Task: estimate the rigid-ion Morse (force field) result for Ba₂TiSnO₆ [P4/mmm].
Answer: mean atomic volume 13 Å^3/atom

Q: What does PBE+D3(BJ) give for an atomically thin sheet of NbS₂ (double layer, interlayer rotation 180°, S–S eclipsed across the interface)?
A: The near-Fermi-level density of states (DOS, window half-width ≈ 0.2 eV) is 0.566 states/eV per atom and the interlayer binding energy Eb of the two sheets is 0.379 J/m².

Q: What does vdW-DF-cx give for an atomically thin sheet of LuTlPI (bilayer, 180° twist, Tl on top of I) (remark: doubtful)?
A: The ionization energy is 5.3 eV.

Q: What does PBEsol give for In₃NPSb [P3m1]?
A: The enthalpy of formation is 0.2 eV/atom.

Q: What does PET-OMat-S (machine-learned potential) give for an atomically thin sheet of CrPCl (remark: doubtful: it includes the strain energy of another functional's geometry)?
A: The enthalpy of formation is -0.4 eV/atom.

Q: What does PBEsol give for Ta₂Nb₂CN₂ [Pmm2] (2/2 superlattice)?
A: The crystallographic density Dx is 11.77 g/cm3, the mean nearest-neighbour distance is 2.155 Å, the a is 4.376 Å, the cell parameter along the b axis is 4.376 Å, the c lattice constant is 8.661 Å and the average distance d_avg from Nb to the 4 nearest atoms is 2.182 Å.

Task: estimate the SevenNet-0 (machine-learned potential) result for HfSnCO [R3m].
Answer: VRH shear modulus G 26.33 GPa, Hill-averaged Young's modulus 69.52 GPa, elastic stiffness constant C11 178.0 GPa, elastic stiffness constant C12 85.61 GPa, elastic stiffness constant C13 10.44 GPa and elastic stiffness constant C33 84.42 GPa

Task: estimate the PBEsol result for Zn₂SnSiO₆ [R3].
Answer: enthalpy of formation -1.9 eV/atom

Q: What does PBEsol give for cubic antiperovskite Cu₃PdN?
A: The theoretical band gap Eg is 0.0 eV.

Q: What does PET-MAD-S 1.6 (machine-learned potential) give for TaNbCN [P321] (1/1 superlattice)?
A: The elastic stiffness constant C44 is 169.3 GPa and the highest zone-center phonon frequency of the computed cell is 768.0 cm-1.

Q: What does HSE06@PBE give for cubic BaZrO₃?
A: The theoretical band gap Eg is 5.0 eV.
In the lab, it shows a band gap of 5.3 eV (cubic perovskite).

Q: What does PBEsol give for AlGaAs2 [P3m1] (3 + 3 superlattice)?
A: The directionally averaged hole effective mass (harmonic mean) is 0.167 m_0.

Q: What does SevenNet-0 (machine-learned potential) give for zinc-blende AlP?
A: The mean atomic volume is 21 Å^3/atom.

Task: estimate the PBE+D3(BJ) result for a sheet of BiSbTe3 (two layers, parallel, Te over a deeper Te).
Answer: theoretical lowest direct bandgap 0.491 eV

Q: What does PBEsol give for L12 NbCo₃ [Pm3̄m]?
A: The a is 3.585 Å, the crystallographic density Dx is 9.719 g/cm3, the mean nearest-neighbour distance is 2.535 Å and the average distance d_avg from Nb to the 12 nearest atoms is 2.535 Å.

Q: What does LDA (VWN) give for MoVS4 [P-6m2]?
A: The net magnetic moment μ is 0.0 μB/atom.

Q: What does MS2 give for a sheet of SnS2 (two layers, parallel, S over a deeper S)?
A: The theoretical lowest direct bandgap is 2.132 eV.

Q: What does PBE+D3 give for an atomically thin sheet of ordered GaTe₀.₅Se₀.₅ (parallel-stacked bilayer, Se on top of Te) (remark: doubtful)?
A: The electron affinity (EA) is 3.6 eV.

Task: estimate the revPBE+D3(BJ) result for an atomically thin sheet of GaSe (bilayer, 180° twist, Se on top of Ga).
Answer: electron affinity (EA) 3.7 eV

Task: estimate the PET-OMat-S+D3(BJ) (machine-learned potential) result for a sheet of BiAsSe2Te.
Answer: enthalpy of formation -0.2 eV/atom

Q: What does PBE give for ordered Mo₀.₅W₀.₅O₃ [Pmm2] (3/3 superlattice)?
A: The mean atomic volume is 14 Å^3/atom.

Task: estimate the r2SCAN result for TaNb₅C₆ [P6̄2m].
Answer: near-Fermi-level density of states (DOS, window half-width ≈ 0.4 eV) 0.414 states/eV per atom

Q: What does LDA give for an atomically thin sheet of CoCl₂ (two stacked monolayers, same orientation, chlorine above deeper-lying chlorine)?
A: The net magnetic moment μ is 1.0 μB/atom.

Task: estimate the PET-OMat-S (machine-learned potential) result for Zr₆AlSn [Pm3̄].
Answer: mean atomic volume 22 Å^3/atom